| Crystal | Space group | System | Functional | Result |
|---|---|---|---|---|
| GeZrO3 | Amm2 | at the lattice parameters of GeSnO3 | PBE | average nearest-neighbor distance ⟨dNN⟩ 1.950 Å; ⟨dNN⟩ (Zr site, 6-fold coordination) 2.095 Å |
| dihafnium nitride | P42/mnm | +2.4% equibiaxial strain in (110), other strain components zero | PBEsol | average nearest-neighbor distance ⟨dNN⟩ 2.237 Å; shortest N–neighbor distance in the first coordination shell 2.217 Å; longest N bond length in the first coordination shell 2.275 Å |
| Y2PTe2Se | P-3m1 | at the lattice parameters of Y2PTe2S | PBE | average nearest-neighbor distance ⟨dNN⟩ 2.825 Å; ⟨dNN⟩ (Se site, 6-fold coordination) 2.794 Å |
| AuCu3Sn4 intermetallic | P2/m | +1.5% equibiaxial strain in (001), other strain components zero | PBEsol | average nearest-neighbor distance ⟨dNN⟩ 2.645 Å; shortest Au–neighbor distance in the first coordination shell 2.598 Å; longest Au bond length in the first coordination shell 2.837 Å |
| Pt5InP (platinum indium phosphide) | P4/mmm | +1.5% equibiaxial strain in (001), other strain components zero | PBEsol | average nearest-neighbor distance ⟨dNN⟩ 2.565 Å; shortest In–neighbor distance in the first coordination shell 2.835 Å; longest In bond length in the first coordination shell 2.880 Å |
| hafnium diselenide | - | freestanding sheet | PBEsol | average nearest-neighbor distance ⟨dNN⟩ 2.655 Å; thickness d from the bottommost to the topmost atom 3.141 Å; unit cell dimension a 3.708 Å; ⟨dNN⟩ (Hf site, 6-fold coordination) 2.655 Å |
| cesium lead trichloride | I4/mcm | at the lattice parameters of CsPbBr3 | PBE | average nearest-neighbor distance ⟨dNN⟩ 3.180 Å; ⟨dNN⟩ (Cl site, 2-fold coordination) 2.998 Å |
| La3FeAl2O9 | P4/mmm | -3% biaxial strain in the (001) plane, other dimensions held | PBEsol | average nearest-neighbor distance ⟨dNN⟩ 1.992 Å; shortest La–neighbor distance in the first coordination shell 2.588 Å; longest La bond length in the first coordination shell 2.645 Å |
| VSn2S2Se4 | Cm | +2.25% equibiaxial strain in (001), other strain components zero | PBE+D3(BJ) | average nearest-neighbor distance ⟨dNN⟩ 2.553 Å; shortest V–neighbor distance in the first coordination shell 2.307 Å; longest V bond length in the first coordination shell 2.611 Å |
| silver(I) bromide | Fm-3m | at the lattice parameters of AgCl | LDA | average nearest-neighbor distance ⟨dNN⟩ 2.677 Å; ⟨dNN⟩ (Br site, 6-fold coordination) 2.677 Å |
| Na2BaMgP2O8 | P-3 | -2.25% biaxial strain in the (0001) plane, other dimensions held | PBE | average nearest-neighbor distance ⟨dNN⟩ 1.784 Å; shortest O–neighbor distance in the first coordination shell 1.537 Å; longest O bond length in the first coordination shell 1.553 Å |
| beta-quartz silicon dioxide | - | uniaxially strained by +1.5% along [1-100], zero transverse strain | PBEsol | average nearest-neighbor distance ⟨dNN⟩ 1.622 Å; shortest Si–neighbor distance in the first coordination shell 1.621 Å; longest Si bond length in the first coordination shell 1.623 Å |